r²SCAN gives ScFeF6 (Fm-3m) a volume of 15.3 Å³/atom. HSE predicts that PtSe (P42/mmc) has a calculated least direct gap of 1.28 eV. r2SCAN+rVV10 gives AuAsF8 (P-1) a volume of 13.5 Å³/atom. r²SCAN gives BiIn2Au2 (P-3m1) (non-spin-polarized) a density of 11.03 g/cm³, a cohesive energy of 2.94 eV/atom and a states at Fermi level of 0.40 per eV per atom. r²SCAN predicts that GdRbTe4 (P4/nbm) has a formation energy of -1.10 eV/atom. r²SCAN predicts that Ac2MgSiO6 (P63mc) has a calculated band gap of 4.92 eV. r2SCAN+U predicts that LiCr2O4 (Fd-3m) has a calculated band gap of 0.00 eV. an optimally tuned hybrid (PBE-based, with a spin-orbit correction) gives Hf2Ba3O7 (I4/mmm) a calculated excess of the least direct gap over the band gap, by the optimally tuned hybrid of 0.03 eV. r²SCAN predicts that Mn3Ba2AsP3 (Imm2) has a magnetisation μ0M in r2SCAN of 0.00 T. r²SCAN gives half-Heusler BiPdCe a largest atomic moment of 0.99 μB, a magnetisation of 0.00 T and a lead of parallel spins over the best other order of -1 meV per magnetic atom. r2SCAN+D4 predicts that NOCl (Pnma) has a formation energy of -0.05 eV/atom. r2SCAN+U predicts that CrCsF4 (P-1) has a net magnetic moment of 0.50 μB/atom.